First-principles data

Q: What does ωB97X-D3(BJ) give for the gas-phase reaction WO2Cl2 + PH3 → WO2(PH2)Cl + HCl?
A: The W-Cl distance (reacting bond in the first reactant) is 2.25 Å, the W-Cl Mayer bond order (reacting bond in the first reactant) is 1.09, the Hirshfeld charge on the W in the first reactant is 0.78 e, the H-P distance (reacting bond in the second reactant) is 1.42 Å and the H-P Mayer bond order (reacting bond in the second reactant) is 0.98.

Task: estimate the ωB97X-D3(BJ) result for the product complex for the gas-phase abstraction reaction WO2Cl2 + SiCl3 → WO2Cl + SiCl4 (doublet).
Answer: W-Cl distance (bond that the reaction breaks) 2.58 Å, W-Cl Mayer bond order (bond that the reaction breaks) 0.36, Si-Cl distance (bond that the reaction forms) 2.10 Å and Si-Cl Mayer bond order (bond that the reaction forms) 1.00

Q: What does ωB97X-D3(BJ) give for the transition state of the gas-phase protolysis WCl4I + HI → WCl3I2 + HCl (doublet path)?
A: The W-Cl distance (breaking bond) is 2.49 Å, the W-Cl Mayer bond order (breaking bond) is 0.67, the H-I distance (breaking bond) is 1.82 Å, the H-I Mayer bond order (breaking bond) is 0.58, the W-I distance (forming bond) is 2.87 Å and the W-I Mayer bond order (forming bond) is 0.58.

Q: What does ωB97X-D3(BJ) give for the gas-phase reaction WCl5 + HBr → WBrCl4 + HCl?
A: The W-Cl distance (reacting bond in the first reactant) is 2.30 Å, the W-Cl Mayer bond order (reacting bond in the first reactant) is 1.10, the Hirshfeld charge on the W in the first reactant is 0.51 e, the H-Br distance (reacting bond in the second reactant) is 1.42 Å and the H-Br Mayer bond order (reacting bond in the second reactant) is 0.99.